Computed values

| compound | case | method | remark | adsorption energy, negative when adsorption is favourable [eV] |
|---|---|---|---|---|
| EtOH adsorbed on bare α-quartz SiO2(0001), closed by siloxane bridges | molecular adsorption, coverage 0.70 nm⁻² | RPBE-D3//r2SCAN+rVV10 | not checked against measurements | -0.32 |